{"formula": "monoclinic K4PdPtS4", "sg": "Cm, No. 8", "xc": "PBEsol", "remark": "doubtful", "electron effective mass [m_0]": 0.85}
{"formula": "monoclinic Sn2PtSeS5", "sg": "Cm, No. 8", "xc": "rVV10", "electron effective mass [m_0]": 0.49}
{"formula": "trigonal Ba2CaSe3", "sg": "P-3m1, No. 164", "xc": "r²SCAN", "electron effective mass [m_0]": 0.42}
{"formula": "monoclinic HgIn2Te3Se", "sg": "Cm, No. 8", "xc": "HSE12", "electron effective mass [m_0]": 0.13}
{"formula": "rhombohedral Ba4As2HBr", "sg": "R-3m, No. 166", "xc": "PBEsol", "electron effective mass [m_0]": 0.56}
{"formula": "BaCd2O3", "sg": "P-3m1", "xc": "PBEsol+SOC", "electron effective mass [m_0]": 0.23}
{"formula": "Y2ScCu3O6", "sg": "C2/m", "xc": "PBEsol", "remark": "doubtful: it relaxed to a cell whose proportions differ from the given one's by over 8%", "electron effective mass [m_0]": 0.65}
{"formula": "Rb2ZrClI3Br2", "sg": "Cm", "xc": "mBEEF", "remark": "doubtful", "electron effective mass [m_0]": 1.89}